First-principles data

r2SCAN+rVV10 gives the (01-11) surface of Nd2O2Se (P-3m1) (remark: 4f levels left out) an EA (semi-local DFT) of 2.63 eV and a depth of the valence band maximum below the vacuum level in semilocal DFT of 5.10 eV.

r2SCAN predicts that the (100) surface of double perovskite Ba2ScTaO6 (Fm-3m) (remark: from the mean of two faces 2.4 eV apart) has an EA (semi-local DFT) of 1.42 eV and a depth of the valence band maximum below the vacuum level in semilocal DFT of 5.05 eV.

r2SCAN gives a (0001) slab of Na$_{2}$SiTeO$_{6}$ (R3) an EA (semi-local DFT) of 0.67 eV and a depth of the valence band maximum below the vacuum level in semilocal DFT of 4.79 eV.

r2SCAN+rVV10 predicts that a (10-14) slab of NdRbS$_{2}$ (R-3m) (remark: 4f levels left out) has an EA (semi-local DFT) of 2.44 eV and a depth of the valence band maximum below the vacuum level in semilocal DFT of 4.97 eV.

r2SCAN+rVV10 predicts that a (110) slab of Cd$_{2}$GeSiAs$_{4}$ (I-4) has an EA (semi-local DFT) of 4.45 eV and a depth of the valence band maximum below the vacuum level in semilocal DFT of 5.10 eV.

r2SCAN+rVV10 gives a (0001) slab of Bi$_{2}$Pb$_{3}$Te$_{6}$ (R-3m) an EA (semi-local DFT) of 4.34 eV and a depth of the valence band maximum below the vacuum level in semilocal DFT of 5.18 eV.

r2SCAN gives the (110) surface of BeAl2SiN4 (I-42m) (remark: from the mean of two faces 1.3 eV apart) an EA (semi-local DFT) of 2.61 eV and a depth of the valence band maximum below the vacuum level in semilocal DFT of 6.65 eV.

r2SCAN+rVV10 gives the (010) surface of Sr3CaHf4O12 (Pm) (remark: from the mean of two faces 1.4 eV apart) an EA (semi-local DFT) of 0.63 eV and a depth of the valence band maximum below the vacuum level in semilocal DFT of 5.44 eV.